{"compound": "SrPt3Si", "space_group": "C2/m", "method": "r²SCAN", "absorption of a small sphere in water (400 to 700 nm) [μm²/μm³]": 19, "absorption of a small sphere in water (700 to 1350 nm) [μm²/μm³]": 4.7}
{"compound": "CaLuNi2Al4", "space_group": "Amm2", "method": "r²SCAN", "absorption of a small sphere in water (400 to 700 nm) [μm²/μm³]": 17, "absorption of a small sphere in water (700 to 1350 nm) [μm²/μm³]": 6.7}